Computed values

addition reaction MoOF4 + H2 → MoH(OH)F4 in the gas phase
functional: transition-state theory with Eckart tunneling on r2SCAN-D4//ωB97X-D3(BJ)
remark: not checked against measurements; may be far slower at low pressure
log₁₀[k∞(100 °C)/(cm³ molec⁻¹ s⁻¹)]: -40.5
log₁₀[k∞(200 °C)/(cm³ molec⁻¹ s⁻¹)]: -34.5
log₁₀[k∞(300 °C)/(cm³ molec⁻¹ s⁻¹)]: -30.6
log₁₀[k∞(400 °C)/(cm³ molec⁻¹ s⁻¹)]: -27.7

gas-phase dissociative electron attachment e⁻ + TiCl2(NMe2) → TiCl2 + NMe2⁻
functional: ωB97M-V//ωB97X-D3(BJ)
remark: not checked against measurements
0 K thermochemical limit for the reaction: 2.88 eV

reaction P(O)H2(g) + e⁻ → P(O)H⁺(g) + H(g) + 2e⁻
functional: PBE0-D3(BJ)//ωB97X-D3(BJ)
remark: not checked against measurements
0 K thermochemical limit for the reaction: 12.43 eV

low-density a-InGaZnO4 (ρ = 5.24 g/cm³), O atom (bonded to 1 Ga and 2 Zn; 3.77 Å from the defect) at interstitial H (charge -1; as a hydroxyl; nearest metals Ga at 2.4 Å, Zn at 2.5 Å, Zn at 2.5 Å, In at 2.6 Å and In at 3.1 Å)
functional: HSE06 on r2SCAN geometries
remark: such values missed their lab check; a learned potential made the glass; metals trap two of the electrons, and in HSE06 such forms are almost never as stable as charge +1; includes a lasting rearrangement of the glass
C_Q (e²qQ/h) of ¹⁷O: 4.57 MHz

wurtzite ZnO (P63mc), Mg on Zn's site next to a vacancy of Zn, charge +1, spin 3/2, about Cs symmetry, nucleus: Mg with 4 O at 1.92 to 1.98 Å, part of the defect, 4.74 Å from the atom with the most spin
functional: r2SCAN on HSE06 geometries
e²qQ/h for ²⁵Mg: -4.15 MHz
spin-up minus spin-down electron count in the atom's Voronoi cell: -0.002 electrons

the aqueous half-reaction [VOF4(H2O)]⁻ + e⁻ ⇌ [VOF4(H2O)]²⁻
functional: r2SCAN-D4/SMD//B3LYP-D4 with 12 explicit outer waters
remark: the method's mean absolute error on like measurements is 0.30 V
standard reduction potential vs. SHE: 0.48 V

SiO2 (amorphous), one NH3 molecule, single-cell bottleneck in a ring containing 9 silicon and 9 oxygen atoms, center-to-nearest-atom distance 2.48 Å in the pristine glass, closest approach 2.27 Å between H and O
functional: r2SCAN on r2SCAN+rVV10 geometries
remark: not checked against measurements; a learned potential made the glass
permeation barrier (highest point on the lowest-barrier path through the glass, relative to the free gas): 0.17 eV
activation energy for diffusion, from the most stable site to the top of the easiest path through the glass: 0.80 eV

gas-phase reaction CH3C(O)NCH2 → CH2CO + CH2NH
functional: PBE0-D3(BJ)
remark: not checked against measurements
heat of reaction, ΔH, at 298 K: 128.0 kJ/mol
entropy change on reaction at a temperature of 298 K and a pressure of 1 bar: 149 J/(mol K)

bare Co(0001), surface Co atom (bonded to 9 Co, and to 2 Si of the adsorbate; 0.1 Å above the adsorbate-free surface's top heavy atom) beside reacted Si2Cl6 (split into Cl3Si2 (on Co) and 3 × Cl (on Co)), coverage 1.19 per nm²
functional: r2SCAN+rVV10
remark: other products may be lower
shortest Co–Co bond length: 2.41 Å
longest Co–Co bond: 2.52 Å
d_min(Co_surf–Si_ads): 2.21 Å
largest Co(surface)–Si(adsorbate) bond distance: 2.23 Å

surface reaction BBB_ads → B2_ads + B_ads on single-crystal Rh(211)
functional: harmonic transition-state theory on RPBE//rev-vdW-DF2
remark: the surface itself rearranges; the saddle has no imaginary mode on a rigid slab
200 °C forward rate constant, log10(k/s⁻¹): 7.2
300 °C forward rate constant, log10(k/s⁻¹): 8.1
400 °C forward rate constant, log10(k/s⁻¹): 8.9

amorphous In-Ga-Zn-O (In:Ga:Zn = 3:1:2), Ga atom (bonded to 5 O; 3.95 Å from the defect) at an O vacancy holding one H (charge -1; as H on metal; the missing O was bonded to 2 In, 1 Ga and 1 Zn; nearest metals Zn at 1.9 Å, Ga at 2.0 Å, In at 2.1 Å, In at 2.4 Å and Ga at 3.4 Å)
functional: LAK on r2SCAN geometries
remark: such values missed their lab check; a learned potential made the glass; it may ionize in a larger cell; metals trap two of the electrons, and in HSE06 such forms are almost never as stable as charge +1
⁷¹Ga quadrupole coupling C_Q (eQV_zz/h): -23.0 MHz

amorphous In-Ga-Zn-O (In:Ga:Zn = 5:1:6), In atom (bonded to 6 O at 2.05 to 2.42 Å), pristine, quenched model 3
functional: DFT-r2SCAN
remark: such values missed their lab check, which had only other elements; a learned potential made the glass
C_Q (e²qQ/h) of ¹¹⁵In: 249 MHz
EFG asymmetry parameter η: 0.84

(0001) surface of β-Si3N4 with 6.0 OH and 6.0 NH groups per square nanometre, reaction [C4H12NSi]* + Ru(tmm)(CO)3 → [C4H12NSi]Ru(tmm)(CO)2* + CO (Ru(tmm)(CO)3 = tricarbonyl(trimethylenemethane)ruthenium) at a full inhibitor layer of bis(dimethylamino)dimethylsilane (bound by SiMe2(NMe2)2 + H* → SiC4H12N* + C2H7N; 2.0 per nm²), cell footprint 1.50 nm², gas pressure set to 10 Pa
functional: transition-state theory on rev-vdW-DF2//r2SCAN+rVV10
remark: not checked against measurements; an unconfirmed saddle; the slab has a lower form; with estimated vibrations
log10 of the net turnover frequency in s⁻¹ at 150 °C, neglecting competing reactions: -19.2
log10 of the net turnover frequency in s⁻¹ at 250 °C, neglecting competing reactions: -15.6
log10 of the net turnover frequency in s⁻¹ at 350 °C, neglecting competing reactions: -13.2

CH3CCH on the Mo/Si-terminated (110) surface of tetragonal MoSi2
functional: detailed balance with unit sticking on optB88-vdW//rev-vdW-DF2
remark: the same calculation in rev-vdW-DF2 missed its lab check on binding energies
log10 of the desorption rate constant in s⁻¹ at 200 °C: -12.0
log10 of the desorption rate constant in s⁻¹ at 300 °C: -6.8
log10 of the desorption rate constant in s⁻¹ at 400 °C: -3.2

gadolinium-doped GaN, hexagonal BN-like polymorph with planarity enforced, 16.7% cation-site doping, +1% biaxial strain relative to the wurtzite phase's (0001) plane, one Ga40Gd8N48 SQS cell
functional: r2SCAN+rVV10
remark: not checked against measurements
lattice constant a: 3.323 Å
cell parameter c: 5.077 Å

zinc blende GaN doped with 41.7% Sc on the cation sites, zero pressure, one Ga28Sc20N48 SQS
functional: DFT (LDA)
remark: not checked against measurements
ΔE vs. wurtzite (B4): 69.7 meV per formula unit

atomic oxygen incorporated interstitially just below the Si-terminated (111) facet of NiSi2, 2.0 O nm⁻², minimum-energy site for 2.58 Å ≤ depth ≤ 5.16 Å
functional: BEEF-vdW on rescaled rev-vdW-DF2 geometries
remark: the same calculation in rev-vdW-DF2 missed its lab check on pure metals; a whole plane shifted sideways, so it may depend on the slab's size
energy of absorption of oxygen with respect to gaseous H2O minus H2 (negative when exothermic): 1.32 eV
E − E(O on surface): 1.27 eV

the reaction AlF* → Al* + F* on Ru(0001)
functional: optB88-vdW//rev-vdW-DF2
remark: the same calculation in rev-vdW-DF2 missed its lab check
reaction barrier measured from the adsorbed reactant: 1.83 eV
transition-state energy referenced to the vapor-phase reactant: -1.01 eV

amorphous In-Ga-Zn-O (In:Ga:Zn = 2:3:1), Ga atom (neighbours O at 1.79, 1.80, 1.87 and 1.91 Å; nearest metal Zn at 2.93 Å; 2.42 Å from the defect) at interstitial H (charge +1; as a hydroxyl; nearest metals Ga at 2.4 Å, Ga at 2.5 Å, Ga at 2.8 Å, Ga at 2.8 Å and In at 3.2 Å)
functional: HSE06 ΔSCF on r2SCAN geometries
remark: not checked against measurements; a learned potential made the glass; without the cell's charged background, about 0.2 eV higher per unit of positive charge
Ga 2p BE shift vs. mean Ga BE of the defect-free film: 0.47 eV

P substituting for Al at the Σ5 (310)[001] symmetric tilt grain boundary in CsCl-type RhAl, substituting on the most compressed Al site, one solute atom per 0.84 nm²
functional: DFT-r2SCAN
remark: not checked against measurements
segregation energy relative to a substitutional site in bulk RhAl (negative = favorable segregation): -1.07 eV

monoclinic TaS3 (P21/m), r2SCAN structure, axes b < a < c
functional: r2SCAN + SOC + Boltzmann transport with a constant mean free path
remark: the same calculation in r2SCAN missed its lab check; without dispersion, so weakly bound layers or chains may lie too far apart; a component's sign depends on the scattering that is assumed; so anisotropic that a polycrystal's value can lie far from the mean; numerically unsure, as it hardly conducts in one direction
295 K ordinary Hall coeff. (low field, avg. over directions, − for electrons, + for holes): -22.6 ×10⁻¹⁰ m³/C

the gas-phase dissociative electron attachment e⁻ + GaCl2(OSiH3) → GaCl2⁻ + SiH3O
functional: CCSD(T)//ωB97X-D3(BJ)
remark: not checked against measurements
0 K thermochemical limit for the reaction: 1.48 eV

slab model of the monoclinic Hf0.5Zr0.5O2 (001) surface (P21/c, free-standing, 6 cation layers), Hf and Zr ordered on alternating planes, unpassivated
functional: r2SCAN+rVV10
remark: not checked against measurements
mean bond distance from O to its 2 nearest-neighbor cations at the surface where the vacuum level is higher: 2.03 Å
mean Bader charge on O atoms coordinated to 2 cations on the higher-vacuum-level face: -1.28 e
mean bond distance from O to its 3 nearest-neighbor cations at the surface where the vacuum level is higher: 2.06 Å
mean Bader charge on O atoms coordinated to 3 cations on the higher-vacuum-level face: -1.28 e
mean bond distance from O to its 4 nearest-neighbor cations at the surface where the vacuum level is higher: 2.24 Å
mean Bader charge on O atoms coordinated to 4 cations on the higher-vacuum-level face: -1.37 e

single Bi atom on free-standing monolayer 1H-WSe2 with one Se of the top layer substituted by O
functional: rev-vdW-DF2 on r2SCAN+rVV10 geometries
remark: the same calculation in r2SCAN+rVV10 missed its lab check
adsorption energy at the most stable site, relative to the isolated atom (positive = bound): 0.47 eV
transition-state energy for penetration relative to the free atom: 5.42 eV
energy at the global minimum site vs. adatom on the pristine sheet: -0.14 eV
energy change from an adatom on the pristine sheet to the transition state for crossing the sheet: 5.75 eV

reaction Ir(EtCp)(CO)2* + O* → Ir(cyclo[C(CHCH3)CHCHCHCH])(CO)2* + OH* on Ir(111)
functional: harmonic transition-state theory on optB88-vdW//rev-vdW-DF2
remark: the same calculation in rev-vdW-DF2 missed its lab check on barriers
base-10 logarithm of the per-site forward rate constant in s⁻¹ at 200 °C and unit coverages: 1.8
base-10 logarithm of the per-site forward rate constant in s⁻¹ at 300 °C and unit coverages: 3.8
base-10 logarithm of the per-site forward rate constant in s⁻¹ at 400 °C and unit coverages: 5.3
log10 of the reverse rate coefficient in s⁻¹ per surface site at 300 °C, for unit coverages of the reacting species: 1.8

amorphous In-Ga-Zn-O (In:Ga:Zn = 1:3:6), O atom (neighbours Zn at 1.88 Å (which has 3 O), Ga at 1.97 Å (4 O), Zn at 2.04 Å (4 O), Zn at 2.07 Å (4 O); 2.38 Å from the defect) at an O vacancy (charge +2; the missing O was bonded to 1 Ga and 3 Zn; nearest metals Ga at 2.1 Å, Zn at 2.4 Å, Zn at 2.4 Å, Zn at 2.6 Å and Zn at 2.9 Å)
functional: r2SCAN with half a core hole
remark: such values missed their lab check; a learned potential made the glass; includes a lasting rearrangement of the glass
O K-edge XANES onset shift (same atom, with defect minus without): 0.54 eV
O K-edge NEXAFS centroid shift referenced to the same atom without the defect: -0.27 eV

hydroxylated monoclinic ZrO2(-111), with 4.5 bridging OH per nm², reaction O-H* + Hf(NMe2)4 → O-Hf(NMe2)3* + HNMe2 (Hf(NMe2)4 = tetrakis(dimethylamido)hafnium) at a full inhibitor layer of acetylacetone (enol) (bound by Hacac + OH* → C5H7O2* + H2O; 3.0 per nm²), 1.33 nm² cell
functional: HSE06-D3(BJ)//r2SCAN+rVV10
remark: not checked against measurements; a higher saddle may lie on the way; an unconfirmed saddle
ΔETS (vs. separated reactants): 2.15 eV
ETS − EIS, with the adsorbed state as initial state (IS): 2.80 eV
ΔETS, inhibited minus uninhibited surface, each at its best site: 4.85 eV

CH3CCHC* dissociation to CH2CCHC* + H* on the CoSi2(110) surface exposing both Co and Si
functional: rev-vdW-DF2
remark: not checked against measurements
reaction energy for separately adsorbed reactants and products: 0.24 eV

amorphous In-Ga-Zn oxide (In:Ga:Zn = 2:1:2), O atom (bonded to 2 In, 1 Ga and 1 Zn; 2.90 Å from the defect) (the higher in coupling of 2 such) at an O vacancy holding one H (charge +1; as H on metal; the missing O was bonded to 2 In and 2 Zn; nearest metals Zn at 1.8 Å, Zn at 1.9 Å, In at 2.2 Å, In at 2.6 Å and Ga at 3.4 Å)
functional: HSE06 on r2SCAN geometries
remark: such values missed their lab check; a learned potential made the glass
C_Q (e²qQ/h) of ¹⁷O: -1.85 MHz

HfO2 (Pca21), As on Hf's site
functional: DD-RSH-CAM
remark: this method missed its lab check
max. stable charge state q: 1 e
lowest stable charge state: -1 e

an O vacancy near the interface of SiO2 on 4H-SiC(11-20), 0.0 Å into the amorphous SiO2 from interface 1, total charge 0, reaction: Si-Si + H2 → Si-H + H-Si
functional: RPBE + transition-state theory with a kT/h prefactor
remark: one path at one site in one model; may include a change elsewhere in the stack; the reactants have a lower arrangement; not checked against measurements
log10 of the zero-point-energy-corrected forward reaction frequency in Hz (s⁻¹) at 125 °C: -9.0
log10 of the zero-point-energy-corrected forward reaction frequency in Hz (s⁻¹) at 400 °C: 0.2

S diffusion in the fcc Cu matrix, away from grain boundaries
functional: RPBE
remark: the same calculation in r2SCAN missed its lab check
activation energy for diffusion (including any defect formation energy): 1.28 eV